Relaxed structures from a DFT study of an adatom of Zr on free-standing monolayer 2H-MoSe2

They can include metastable forms and reference structures, such as a clean host or a free molecule. Learned potentials proposed many of the starting structures, and made any amorphous part.

A slab (Mo36Se72Zr, net moment 2 μB), relaxed in r2SCAN+rVV10:
109
Lattice="19.822 0 0 -9.911 17.1663 0 0 0 19" pbc="T T F"
Se -0.003 1.905 6.411
Se 3.3 1.916 6.529
Se 16.479 1.897 6.497
Se -1.654 4.812 6.492
Se 1.658 4.76 6.528
Se -8.221 16.187 6.49
Se 8.229 16.181 6.493
Se 6.607 1.911 6.592
Se 9.909 1.912 6.61
Se 13.209 1.919 6.596
Se 4.959 4.769 6.585
Se 8.26 4.769 6.611
Se 11.56 4.771 6.614
Se 14.86 4.771 6.589
Se -3.309 7.631 6.597
Se 0.006 7.644 6.576
Se 3.307 7.626 6.59
Se 6.609 7.628 6.61
Se 9.911 7.628 6.619
Se 13.213 7.63 6.616
Se -4.957 10.489 6.615
Se -1.652 10.494 6.602
Se 1.656 10.495 6.599
Se 4.959 10.485 6.609
Se 8.261 10.484 6.612
Se 11.565 10.487 6.615
Se -6.608 13.345 6.598
Se -3.301 13.349 6.603
Se 3.305 13.347 6.599
Se 6.615 13.339 6.594
Se 9.911 13.342 6.588
Se 0.003 13.353 6.605
Se -4.939 16.209 6.577
Se -1.645 16.214 6.601
Se 1.65 16.215 6.6
Se 4.942 16.205 6.575
Mo 0.004 0.017 8.054
Mo 1.577 2.817 8.144
Mo -1.63 2.854 8.059
Mo 3.287 0.021 8.191
Mo 6.605 0.004 8.246
Mo 13.223 0.006 8.246
Mo 16.537 0.01 8.185
Mo 4.927 2.857 8.226
Mo 14.891 2.864 8.23
Mo -3.284 5.695 8.225
Mo 0.01 5.697 8.191
Mo 3.287 5.699 8.225
Mo -1.647 8.575 8.247
Mo 1.655 8.578 8.245
Mo -8.273 14.335 8.226
Mo -4.96 14.312 8.248
Mo 4.966 14.308 8.245
Mo 8.274 14.322 8.227
Mo 9.913 0.002 8.262
Mo 8.249 2.86 8.264
Mo 11.566 2.863 8.267
Mo 6.6 5.717 8.261
Mo 9.91 5.72 8.274
Mo 13.22 5.718 8.266
Mo -4.951 8.577 8.269
Mo 4.951 8.574 8.262
Mo 8.257 8.581 8.273
Mo 11.563 8.582 8.276
Mo -3.302 11.445 8.265
Mo 0.003 11.443 8.259
Mo 3.307 11.444 8.261
Mo 6.611 11.444 8.265
Mo 9.912 11.449 8.265
Mo -6.61 11.45 8.269
Mo -1.651 14.308 8.26
Mo 1.659 14.308 8.259
Se -1.576 4.667 9.842
Se -8.31 16.33 9.842
Se 3.198 1.911 9.856
Se 6.57 1.909 9.904
Se 9.906 1.907 9.921
Se 13.243 1.912 9.902
Se 16.616 1.897 9.87
Se 1.603 4.675 9.855
Se 4.926 4.751 9.896
Se 8.247 4.763 9.925
Se 11.568 4.765 9.928
Se 14.894 4.76 9.899
Se -3.282 7.594 9.903
Se 0.007 7.59 9.88
Se 3.287 7.595 9.902
Se 6.597 7.62 9.924
Se 9.909 7.627 9.933
Se 13.222 7.625 9.928
Se -4.952 10.492 9.924
Se -1.647 10.479 9.914
Se 1.654 10.48 9.913
Se 4.954 10.485 9.919
Se 8.26 10.495 9.927
Se 11.563 10.498 9.928
Se -6.627 13.386 9.903
Se -3.311 13.361 9.915
Se 0.004 13.353 9.915
Se 3.317 13.358 9.912
Se 6.626 13.371 9.9
Se 9.917 13.378 9.897
Se -4.987 16.237 9.88
Se -1.66 16.219 9.914
Se 1.665 16.219 9.913
Se 4.989 16.231 9.878
Se 8.299 16.296 9.867
Zr -0.431 1.648 10.403
Se 0.369 2.144 12.589

A slab (Mo36Se72Zr, net moment 2 μB), relaxed in HSE06:
109
Lattice="19.6876 0 0 -9.8438 17.05 0 0 0 19" pbc="T T F"
Se -0.001 1.893 6.392
Se 3.279 1.904 6.503
Se 16.365 1.885 6.469
Se 1.648 4.729 6.503
Se -1.642 4.779 6.466
Se 0.006 7.592 6.547
Se -8.167 16.079 6.467
Se -4.906 16.101 6.548
Se 4.909 16.095 6.546
Se 8.175 16.07 6.469
Se 6.562 1.899 6.562
Se 9.842 1.9 6.579
Se 13.12 1.907 6.567
Se 4.926 4.738 6.557
Se 8.204 4.738 6.58
Se 11.482 4.74 6.582
Se 14.759 4.739 6.561
Se -3.286 7.579 6.568
Se 3.286 7.574 6.562
Se 6.565 7.577 6.58
Se 9.844 7.578 6.588
Se 13.124 7.58 6.584
Se -4.923 10.418 6.583
Se -1.641 10.422 6.571
Se 1.646 10.424 6.569
Se 4.926 10.414 6.579
Se 8.206 10.415 6.582
Se 11.486 10.417 6.584
Se 6.571 13.25 6.567
Se -6.564 13.256 6.568
Se -3.278 13.259 6.572
Se 0.003 13.262 6.574
Se 3.283 13.257 6.569
Se 9.844 13.253 6.561
Se -1.634 16.104 6.569
Se 1.639 16.106 6.569
Mo 0.003 0.017 8.028
Mo -1.624 2.835 8.028
Mo 1.573 2.802 8.113
Mo 3.267 0.02 8.158
Mo 6.561 0.004 8.209
Mo 9.846 0.002 8.224
Mo 13.134 0.006 8.209
Mo 16.423 0.009 8.151
Mo 4.896 2.84 8.192
Mo 8.194 2.842 8.225
Mo 11.487 2.844 8.228
Mo 14.788 2.846 8.196
Mo -3.263 5.658 8.191
Mo 0.01 5.661 8.158
Mo 3.267 5.662 8.192
Mo 6.557 5.68 8.224
Mo 9.843 5.682 8.235
Mo 13.13 5.681 8.229
Mo -4.917 8.519 8.231
Mo -1.636 8.518 8.211
Mo 1.644 8.521 8.209
Mo 4.918 8.516 8.225
Mo 8.202 8.524 8.235
Mo 11.485 8.525 8.237
Mo -6.565 11.373 8.231
Mo -3.279 11.367 8.226
Mo 0.003 11.365 8.221
Mo 3.285 11.367 8.223
Mo 6.566 11.367 8.228
Mo 9.845 11.371 8.229
Mo -8.216 14.236 8.192
Mo -4.926 14.215 8.211
Mo -1.64 14.211 8.221
Mo 1.647 14.212 8.22
Mo 4.932 14.212 8.209
Mo 8.219 14.224 8.196
Se 3.184 1.897 9.818
Se 16.498 1.882 9.826
Se -1.567 4.641 9.803
Se 1.595 4.65 9.818
Se 0.007 7.542 9.838
Se -4.949 16.126 9.838
Se 4.952 16.12 9.836
Se -8.248 16.213 9.803
Se 8.239 16.187 9.827
Se 6.528 1.896 9.86
Se 9.839 1.895 9.875
Se 13.15 1.899 9.858
Se 4.896 4.721 9.855
Se 8.193 4.732 9.879
Se 11.489 4.734 9.883
Se 14.791 4.73 9.856
Se -3.261 7.545 9.859
Se 3.266 7.546 9.859
Se 6.554 7.57 9.879
Se 9.842 7.577 9.887
Se 13.132 7.574 9.883
Se -4.918 10.421 9.878
Se -1.636 10.409 9.869
Se 1.643 10.41 9.868
Se 4.92 10.414 9.875
Se 8.204 10.424 9.883
Se 11.486 10.427 9.883
Se -6.58 13.294 9.86
Se -3.287 13.27 9.869
Se 0.004 13.263 9.87
Se 3.293 13.267 9.868
Se 6.579 13.279 9.858
Se 9.851 13.285 9.857
Se -1.647 16.109 9.868
Se 1.652 16.109 9.868
Zr -0.417 1.652 10.394
Se 0.304 2.064 12.608

A slab (Mo36Se72Zr, charge +2, net moment 2 μB), relaxed in rev-vdW-DF2:
109
Lattice="19.8217 0 0 -9.9108 17.1661 0 0 0 19" pbc="T T F"
Se 0 1.902 7.044
Se 3.308 1.909 6.996
Se 6.606 1.911 6.976
Se 9.911 1.91 6.963
Se 13.217 1.912 6.976
Se 16.515 1.91 6.996
Se -1.658 4.758 6.992
Se 1.657 4.759 6.992
Se 4.958 4.764 6.976
Se 8.26 4.768 6.961
Se 11.562 4.768 6.961
Se 14.863 4.764 6.976
Se -3.307 7.626 6.968
Se -0.001 7.617 6.976
Se 3.306 7.625 6.968
Se 6.61 7.626 6.963
Se 9.91 7.626 6.961
Se 13.21 7.627 6.963
Se -4.961 10.489 6.968
Se -1.655 10.488 6.967
Se 1.654 10.488 6.967
Se 4.959 10.489 6.968
Se 8.263 10.488 6.976
Se 11.556 10.488 6.976
Se 9.91 13.345 6.996
Se -6.618 13.351 6.991
Se -3.314 13.356 6.975
Se 0 13.354 6.966
Se 3.313 13.357 6.975
Se 6.617 13.35 6.991
Se -8.265 16.215 7.043
Se -4.961 16.221 6.991
Se -1.653 16.216 6.968
Se 1.654 16.216 6.968
Se 4.961 16.221 6.992
Se 8.264 16.215 7.043
Mo 9.911 0.004 8.64
Mo 8.264 2.865 8.641
Mo 11.559 2.866 8.641
Mo 6.614 5.722 8.641
Mo 9.911 5.72 8.636
Mo 13.207 5.722 8.641
Mo -1.656 8.58 8.642
Mo 1.654 8.58 8.642
Mo 4.959 8.579 8.64
Mo 8.261 8.575 8.641
Mo 11.559 8.576 8.641
Mo 14.861 8.58 8.64
Mo -3.308 11.442 8.642
Mo 0 11.444 8.639
Mo 3.307 11.442 8.642
Mo -1.653 14.308 8.642
Mo 1.652 14.309 8.642
Mo 0 0 8.721
Mo 3.325 0.023 8.689
Mo 6.616 0.006 8.652
Mo 13.206 0.006 8.652
Mo 16.497 0.024 8.689
Mo 1.683 2.867 8.689
Mo 4.964 2.865 8.665
Mo 14.858 2.866 8.665
Mo 18.138 2.867 8.69
Mo 0 5.714 8.661
Mo 3.313 5.726 8.653
Mo 16.507 5.727 8.652
Mo 6.607 11.432 8.652
Mo 9.91 11.433 8.665
Mo 13.213 11.432 8.652
Mo -4.962 14.308 8.66
Mo 4.962 14.308 8.661
Mo 8.269 14.273 8.689
Mo 11.552 14.273 8.688
Se 6.63 1.913 10.326
Se 9.911 1.91 10.315
Se 13.192 1.914 10.326
Se -1.673 4.803 10.34
Se 1.671 4.802 10.339
Se 4.973 4.783 10.326
Se 8.266 4.771 10.315
Se 11.556 4.771 10.315
Se 14.848 4.784 10.327
Se -3.311 7.639 10.319
Se 0 7.637 10.32
Se 3.309 7.639 10.319
Se 6.61 7.626 10.315
Se 9.91 7.62 10.315
Se 13.21 7.627 10.315
Se -4.951 10.479 10.319
Se -1.651 10.491 10.314
Se 1.65 10.491 10.313
Se 4.949 10.479 10.319
Se 8.253 10.466 10.326
Se 11.567 10.466 10.326
Se -6.588 13.317 10.339
Se -3.297 13.347 10.32
Se 0 13.35 10.314
Se 3.296 13.347 10.32
Se 6.587 13.316 10.34
Se -4.916 16.211 10.339
Se -1.64 16.212 10.319
Se 1.64 16.212 10.319
Se 4.917 16.212 10.338
Se 3.338 1.926 10.364
Se 16.484 1.926 10.364
Se 0 1.98 10.362
Se 9.911 13.312 10.363
Se -8.197 16.175 10.36
Se 8.195 16.175 10.36
Zr 19.82 -0.002 12.039

A slab (Mo36Se72Zr, charge +1, net moment 3 μB), relaxed in rev-vdW-DF2:
109
Lattice="19.8217 0 0 -9.9108 17.1661 0 0 0 19" pbc="T T F"
Se 6.603 1.911 6.948
Se 9.911 1.909 6.935
Se 13.218 1.911 6.947
Se 4.956 4.764 6.948
Se 8.259 4.769 6.934
Se 11.562 4.769 6.933
Se 14.865 4.765 6.946
Se -3.304 7.627 6.939
Se 0 7.617 6.949
Se 3.305 7.626 6.941
Se 6.609 7.629 6.936
Se 9.911 7.629 6.933
Se 13.213 7.629 6.935
Se -4.958 10.491 6.94
Se -1.653 10.49 6.94
Se 1.654 10.489 6.94
Se 4.96 10.492 6.941
Se 8.264 10.492 6.948
Se 11.559 10.492 6.947
Se -3.314 13.358 6.949
Se 0.001 13.354 6.94
Se 3.315 13.358 6.948
Se -1.654 16.215 6.94
Se 1.656 16.215 6.94
Se -0.001 1.879 7.033
Se 3.302 1.907 6.969
Se 16.515 1.909 6.966
Se -1.653 4.755 6.966
Se 1.653 4.753 6.968
Se 9.91 13.35 6.968
Se -6.62 13.357 6.966
Se 6.622 13.36 6.967
Se -8.283 16.225 7.032
Se -4.967 16.221 6.967
Se 4.97 16.221 6.966
Se 8.287 16.229 7.033
Mo 6.616 0.005 8.623
Mo 9.912 0.003 8.611
Mo 13.208 0.005 8.622
Mo 4.961 2.864 8.634
Mo 8.263 2.865 8.612
Mo 11.559 2.865 8.611
Mo 14.859 2.867 8.632
Mo 0 5.717 8.635
Mo 3.312 5.727 8.624
Mo 6.613 5.723 8.612
Mo 9.911 5.722 8.607
Mo 13.209 5.724 8.611
Mo 16.51 5.728 8.622
Mo -1.654 8.582 8.614
Mo 1.654 8.582 8.615
Mo 4.959 8.582 8.611
Mo 8.261 8.578 8.612
Mo 11.561 8.578 8.611
Mo 14.864 8.582 8.61
Mo -3.306 11.443 8.614
Mo 0 11.444 8.611
Mo 3.306 11.444 8.614
Mo 6.609 11.436 8.623
Mo 9.912 11.436 8.633
Mo 13.215 11.434 8.622
Mo -4.96 14.308 8.635
Mo -1.652 14.308 8.615
Mo 1.653 14.308 8.614
Mo 4.961 14.309 8.635
Mo 0.003 0.001 8.743
Mo 3.321 0.027 8.663
Mo 16.504 0.029 8.659
Mo 1.683 2.861 8.664
Mo 18.133 2.86 8.658
Mo 8.276 14.28 8.661
Mo 11.545 14.273 8.659
Se 3.336 1.926 10.344
Se 6.626 1.914 10.296
Se 9.911 1.911 10.285
Se 13.196 1.914 10.294
Se 16.482 1.926 10.341
Se -1.671 4.797 10.309
Se 1.67 4.8 10.312
Se 4.971 4.781 10.296
Se 8.265 4.772 10.284
Se 11.558 4.772 10.283
Se 14.851 4.782 10.295
Se -3.309 7.638 10.289
Se 0 7.638 10.293
Se 3.309 7.639 10.29
Se 6.61 7.628 10.285
Se 9.911 7.623 10.284
Se 13.212 7.628 10.284
Se -4.95 10.481 10.289
Se -1.65 10.491 10.285
Se 1.651 10.492 10.286
Se 4.952 10.483 10.289
Se 8.256 10.471 10.295
Se 11.567 10.471 10.296
Se -6.591 13.319 10.31
Se -3.296 13.347 10.293
Se 3.297 13.348 10.293
Se 6.591 13.323 10.311
Se 9.91 13.312 10.342
Se 0.001 13.35 10.285
Se -4.918 16.213 10.311
Se -1.64 16.213 10.289
Se 1.644 16.213 10.289
Se 4.923 16.214 10.31
Se -0.001 1.997 10.366
Se -8.181 16.167 10.36
Se 8.18 16.168 10.392
Zr 0.036 0.01 12.067

A slab (Mo36Se72Zr, net moment 4 μB), relaxed in rev-vdW-DF2:
109
Lattice="19.8217 0 0 -9.9108 17.1661 0 0 0 19" pbc="T T F"
Se 0.006 1.89 7.043
Se 3.313 1.906 6.974
Se 6.608 1.907 6.969
Se 9.917 1.906 6.963
Se 13.228 1.906 6.978
Se 16.53 1.901 7
Se -1.651 4.755 6.99
Se 1.652 4.767 6.973
Se 4.958 4.766 6.961
Se 8.264 4.766 6.956
Se 11.569 4.765 6.963
Se 14.873 4.758 6.978
Se -3.304 7.628 6.967
Se -0.003 7.624 6.968
Se 3.302 7.631 6.955
Se 6.609 7.628 6.954
Se 9.915 7.626 6.956
Se 13.218 7.625 6.963
Se -4.959 10.494 6.967
Se -1.657 10.493 6.965
Se 1.648 10.493 6.96
Se 4.953 10.491 6.956
Se 8.263 10.489 6.961
Se 11.562 10.49 6.97
Se 9.914 13.344 6.976
Se -6.623 13.362 6.987
Se -3.318 13.36 6.976
Se -0.005 13.355 6.965
Se 3.307 13.357 6.969
Se 6.609 13.353 6.974
Se -4.973 16.22 6.987
Se -1.656 16.214 6.967
Se 1.654 16.213 6.967
Se 4.967 16.218 6.99
Se 8.277 16.218 7.043
Se -8.302 16.236 7.063
Mo 6.611 0.003 8.645
Mo 9.91 0 8.638
Mo 13.207 -0.002 8.649
Mo 4.962 2.868 8.647
Mo 8.265 2.863 8.634
Mo 11.565 2.861 8.64
Mo -3.307 5.73 8.648
Mo 3.312 5.731 8.634
Mo 6.613 5.723 8.629
Mo 9.913 5.72 8.631
Mo 13.215 5.72 8.64
Mo -4.957 8.584 8.637
Mo -1.653 8.586 8.639
Mo 1.652 8.586 8.633
Mo 4.956 8.583 8.626
Mo 8.261 8.577 8.629
Mo 11.563 8.576 8.634
Mo -3.307 11.446 8.641
Mo -0.003 11.446 8.635
Mo 3.302 11.442 8.633
Mo 6.603 11.432 8.634
Mo 9.907 11.434 8.647
Mo 13.214 11.44 8.645
Mo -1.655 14.307 8.641
Mo 1.648 14.305 8.639
Mo 3.316 0.039 8.672
Mo 16.508 0.005 8.689
Mo 19.783 0.023 8.749
Mo 1.695 2.873 8.655
Mo 14.871 2.859 8.662
Mo 18.161 2.867 8.689
Mo 0.002 5.724 8.652
Mo -4.966 14.311 8.659
Mo 4.955 14.303 8.653
Mo 8.27 14.263 8.657
Mo 11.537 14.274 8.672
Se 6.62 1.915 10.313
Se 9.912 1.908 10.31
Se 13.206 1.907 10.322
Se -1.662 4.803 10.335
Se 1.673 4.798 10.322
Se 4.967 4.782 10.309
Se 8.263 4.771 10.304
Se 11.561 4.77 10.309
Se 14.862 4.776 10.322
Se -3.306 7.641 10.315
Se 0.003 7.64 10.313
Se 3.308 7.638 10.304
Se 6.608 7.628 10.3
Se 9.91 7.624 10.304
Se 13.214 7.628 10.31
Se -4.954 10.487 10.314
Se -1.652 10.494 10.311
Se 1.65 10.491 10.306
Se 4.951 10.482 10.304
Se 8.252 10.473 10.31
Se 11.562 10.476 10.313
Se -6.604 13.331 10.331
Se 3.296 13.344 10.313
Se 6.592 13.317 10.322
Se -3.303 13.351 10.317
Se -0.003 13.35 10.311
Se -4.937 16.22 10.331
Se -1.648 16.213 10.314
Se 1.641 16.209 10.315
Se 4.921 16.203 10.336
Se 3.33 1.932 10.353
Se 16.51 1.912 10.366
Se 0.026 2.035 10.426
Se 9.903 13.316 10.353
Se 8.159 16.126 10.427
Se -8.213 16.186 10.41
Zr 19.732 0.051 12.046

A slab (Mo36Se72Zr, charge -1, net moment 5 μB), relaxed in rev-vdW-DF2:
109
Lattice="19.8217 0 0 -9.9108 17.1661 0 0 0 19" pbc="T T F"
Se 3.303 1.905 6.992
Se 6.601 1.906 6.98
Se 9.912 1.906 6.972
Se 13.224 1.907 6.98
Se 16.522 1.906 6.993
Se -1.649 4.758 6.991
Se 1.65 4.758 6.991
Se 4.951 4.762 6.98
Se 8.258 4.767 6.969
Se 11.566 4.768 6.97
Se 14.872 4.763 6.98
Se -3.301 7.629 6.974
Se 0 7.621 6.982
Se 3.301 7.628 6.974
Se 6.605 7.629 6.971
Se 9.911 7.632 6.97
Se 13.216 7.631 6.971
Se -4.955 10.493 6.974
Se -1.651 10.491 6.975
Se 1.651 10.49 6.975
Se 4.954 10.492 6.974
Se 8.261 10.497 6.98
Se 11.559 10.498 6.98
Se -6.614 13.358 6.991
Se -3.309 13.356 6.983
Se 0.001 13.351 6.975
Se 3.311 13.356 6.983
Se 6.614 13.358 6.991
Se 9.911 13.354 6.994
Se -4.963 16.215 6.991
Se -1.651 16.21 6.974
Se 1.655 16.211 6.974
Se 4.966 16.215 6.992
Se 0.002 1.88 7.062
Se -8.281 16.225 7.063
Se 8.283 16.226 7.062
Mo 9.912 -0.001 8.644
Mo 8.262 2.862 8.644
Mo 11.562 2.862 8.644
Mo 6.609 5.722 8.644
Mo 9.912 5.722 8.64
Mo 13.214 5.724 8.644
Mo -4.954 8.584 8.644
Mo -1.652 8.586 8.648
Mo 1.651 8.585 8.649
Mo 4.954 8.583 8.644
Mo 8.258 8.58 8.644
Mo 11.563 8.582 8.644
Mo -3.301 11.443 8.649
Mo 0 11.444 8.647
Mo 3.301 11.443 8.649
Mo -1.648 14.304 8.649
Mo 1.65 14.305 8.649
Mo 0.001 0.001 8.748
Mo 3.327 0.019 8.681
Mo 16.497 0.019 8.681
Mo 1.681 2.869 8.68
Mo 4.957 2.861 8.661
Mo 14.867 2.862 8.661
Mo 18.143 2.869 8.681
Mo -3.305 5.73 8.652
Mo 0 5.72 8.665
Mo 3.305 5.729 8.652
Mo -6.601 11.439 8.653
Mo 6.601 11.438 8.652
Mo 9.91 11.442 8.661
Mo -4.956 14.305 8.665
Mo 4.956 14.306 8.665
Mo 8.265 14.277 8.681
Mo 11.558 14.276 8.681
Mo -3.294 17.163 8.652
Mo 3.297 17.164 8.653
Se 6.618 1.909 10.324
Se 9.912 1.908 10.315
Se 13.207 1.91 10.324
Se -1.665 4.793 10.341
Se 1.665 4.792 10.342
Se 4.961 4.774 10.324
Se 8.262 4.769 10.314
Se 11.562 4.77 10.314
Se 14.861 4.776 10.324
Se -3.305 7.637 10.322
Se 0 7.635 10.325
Se 3.305 7.636 10.322
Se 6.607 7.628 10.315
Se 9.911 7.627 10.314
Se 13.214 7.63 10.315
Se -4.95 10.485 10.322
Se -1.65 10.491 10.321
Se 1.65 10.491 10.322
Se 4.949 10.484 10.322
Se 8.255 10.481 10.324
Se 11.565 10.482 10.324
Se -6.591 13.327 10.343
Se -3.297 13.348 10.325
Se 0.001 13.349 10.322
Se 3.298 13.348 10.325
Se 6.592 13.327 10.342
Se -4.925 16.211 10.341
Se -1.642 16.21 10.322
Se 1.646 16.211 10.323
Se 4.928 16.212 10.342
Se 3.321 1.916 10.366
Se 16.503 1.916 10.367
Se 9.911 13.333 10.366
Se 0.001 2.028 10.468
Se -8.154 16.152 10.465
Se 8.156 16.152 10.467
Zr 0.002 0 12.031
